Calculated properties

Ba3GdFe2O9 (#156); r2SCAN+U; volume per atom 14 Å³/atom
C24H30Cd2N2O10 (#2); r2SCAN+rVV10; elastic stiffness C45 0.2 GPa; elastic stiffness C46 -1.2 GPa; elastic stiffness C56 -1.3 GPa
EuAsO2Br (#11); r2SCAN+U; average spin moment per Eu atom including induced moments 6.99 μB
trirutile Al2TeO6; DFT-r2SCAN; dE_g/dP 43.5 meV/GPa; calculated derivative of the band gap with respect to ln V -9.79 eV; calculated volume deformation potential of the minimum direct band gap -9.79 eV; modulus of hydrostatic compression 225 GPa